Computed values

The (010) surface of orthorhombic Ba2In (#62) (film 5.8 angstroms in thickness) was studied in r²SCAN, where its average nearest-neighbor distance ⟨dNN⟩ equals 3.394 Å, its slab thickness between the outermost nuclei equals 4.198 Å and its separation of the closest pair of atoms equals 3.186 Å. Within PBEsol, the (100) surface of tetragonal CoCu3Al5 (#119) (film 4.0 angstroms in thickness) is found to have an average nearest-neighbor distance ⟨dNN⟩ of 2.400 Å, a slab thickness between the outermost nuclei of 3.294 Å and a separation of the closest pair of atoms of 2.288 Å.